Computed values

We ran DFT-r2SCAN on FeNi2Pt (I-4m2) and found that its local magnetic moment on Fe is 3.27 μ_B and its local magnetic moment on Pt is 0.38 μ_B.

When Li3ScCd4 (No. 123) is calculated with DFT-r2SCAN, the local magnetic moment on Sc is 0.27 μ_B.

We ran r2SCAN+U on TlInNpCl6 (No. 102) and found that its local magnetic moment on Np is 2.89 μ_B.

We ran r2SCAN+U on CsPu2Br6 (P-31m) and found that its local magnetic moment on Pu is 5.21 μ_B.

When Ag(BF4)2 (C2/m) is calculated with r2SCAN+rVV10, the local magnetic moment on Ag is 0.61 μ_B.

When PbMnCl6 (No. 15) is calculated with r2SCAN+U+rVV10, the local magnetic moment on Mn is 3.14 μ_B.

We ran DFT-r2SCAN on Ba12Sr3Mg (P4/mmm) and found that its local magnetic moment on Mg is -0.09 μ_B.

We ran r2SCAN+rVV10 on K2Ce2VS6 (No. 12) and found that its local magnetic moment on Ce is 0.36 μ_B and its local magnetic moment on V is 2.07 μ_B.

We ran r2SCAN+U on Mg2FeO4 (No. 227) and found that its local magnetic moment on Fe is 3.55 μ_B.

We ran r2SCAN+U on Tl2Co(H2P2O7)2·2H2O (No. 2) and found that its local magnetic moment on Co is 2.66 μ_B.

When BaNpMoO6 (No. 5) is calculated with r2SCAN+U, the local magnetic moment on Np is 1.31 μ_B and the local magnetic moment on Mo is 0.95 μ_B.

When VWF6 (No. 148) is calculated with r2SCAN+U, the local magnetic moment on V is 2.19 μ_B and the local magnetic moment on W is 1.06 μ_B.

When K2ZrNb6Cl18 (R-3) is calculated with DFT-r2SCAN, the local magnetic moment on Zr is 0.50 μ_B.

We ran DFT-r2SCAN on TaNiRh2 (No. 123) and found that its local magnetic moment on Ta is -0.08 μ_B, its local magnetic moment on Ni is 0.48 μ_B and its local magnetic moment on Rh is 0.20 μ_B.

We ran DFT-r2SCAN on V5Cr4Pd (No. 123) and found that its local magnetic moment on Pd is -0.11 μ_B.

When CuAmF6 (No. 225) is calculated with DFT-r2SCAN, the local magnetic moment on Cu is -0.89 μ_B, the local magnetic moment on Am is 4.62 μ_B and the local magnetic moment on F is -0.06 μ_B.